We ran r2SCAN+rVV10 on rev-vdW-DF2 geometries on an ordered monolayer of the phosphonic acid C12H27O3P (R-PO(OH)2 → RPO3H* + H*, R = dodecyl, H* on a surface anion) on bare rutile TiO2(110) (packing density 2.61 molecules/nm², 1 per supercell) (remark: not checked against measurements; sensitive to the slab's thickness) and found that its energy of reaction per attached molecule starting from the unfunctionalised substrate and the gas (negative if downhill) is -3.78 eV.